rhombohedral SbAs (space group R3m, No. 160) was studied in PBE, where its ΔE_mix vs. R-3m Sb and R-3m As equals -11.17 meV per atom.